Calculations on C3H5ClN2S (space group P21/c) with OFR2 yield a theoretical band-gap energy of 4.15 eV.
Calculations on Ba2Ru3O8 (barium ruthenium oxide) (space group C2/m) with r2SCAN yield an a of 11.85 angstrom, a lattice parameter b of 6.351 angstrom, a lattice parameter c of 5.453 angstrom, a density of 6.099 g/cc, a mean NN distance of 2.066 angstrom and a lattice angle β of the conventional cell of 110.5 °.
With r2SCAN, we obtain for Sc2MnNi3 intermetallic (space group Cmmm) (+0.8% strain applied along the [001] axis) a near-Fermi-level density of states (DOS, window half-width ≈ 0.2 eV) of 0.684 states/eV per atom, a spin polarization around the Fermi energy of -25.66 % and a maximum local spin moment of 3.766 μ_B.
With PET-OMat-S (machine-learned potential), we obtain for YTi2N3 (yttrium titanium nitride) (space group I4/mmm) (biaxially strained by +2% in the (001) plane, cell otherwise fixed) an energy difference ΔE with respect to the unstrained lattice of 13.20 meV per atom and a mean in-plane stress σ∥ (positive = tensile) of 8.792 GPa.
With PBEsol, we obtain for Zn3Be3S4Te2 (space group P3m1) an average volume per atom of 19.3 Å3/atom.
Calculations on C6H4S4 (space group P-1) with LDA (remark: doubtful) yield an electron band mass of 3.70 m₀.
With PBEsol, we obtain for Sc2Co4SnGe (scandium cobalt tin germanide) (space group P4/nmm) (lattice fixed to that of Sc2Ir4SnGe) a bulk elastic modulus of 78 GPa.
With HSE06, we obtain for WAl2 (space group I4/mmm) a near-Fermi-level density of states (DOS, window half-width ≈ 0.2 eV) of 0.572 states/eV per atom and an average vF of 4.698 10⁵ m/s.
With SevenNet-0 (machine-learned potential), we obtain for Ir5Ru7 (space group P3m1) (remark: without LO-TO splitting) a maximum zone-center phonon frequency (no LO-TO splitting) of 223 cm⁻¹.
With BEEF-vdW, we obtain for Mg2MnSe3 (magnesium manganese selenide) (space group Imm2) (remark: doubtful: it includes the strain energy of another functional's geometry) a ΔHf of -1.02 eV/atom.
Calculations on AuCu3-type Ga3Lu (lattice fixed to that of UGa3) with HISS yield a theoretical band-gap energy of 0.00 eV. In experiments on unstrained Ga3Lu (Pm-3m), the band gap is 0 eV (a metal, no gap).
With PBEsol+DMFT, we obtain for LiLaNiSi (lithium lanthanum nickel silicide) (space group F-43m) a largest local d moment surviving at long times in the paramagnet of 0.017 μ_B and an instantaneous d-shell moment (maximum over sites) of 1.012 μ_B.
Calculations on TaTi2O6 (space group P312) with SevenNet-l3i5 (machine-learned potential) yield a Voigt–Reuss–Hill shear modulus of 87.77 GPa, a Hill-averaged Young's modulus of 226.0 GPa, an elastic stiffness constant C11 of 317.8 GPa, an elastic stiffness constant C12 of 130.9 GPa, an elastic stiffness constant C13 of 121.5 GPa and an elastic stiffness constant C33 of 233.0 GPa.
With HSE06, we obtain for PbCd4S5 (lead cadmium sulfide) (space group Imm2) an average volume per atom of 27.3 Å3/atom.
Calculations on ZrS2O6 (space group P-3m1) with SevenNet-l3i5+D3(BJ) (machine-learned potential) (remark: without LO-TO splitting) yield a maximum zone-center phonon frequency (no LO-TO splitting) of 1068 cm⁻¹.
Calculations on MoRh2Ga intermetallic (space group I4/mmm) with MACE-MPA-0 (machine-learned potential) (remark: without LO-TO splitting) yield a maximum zone-center phonon frequency (no LO-TO splitting) of 205 cm⁻¹.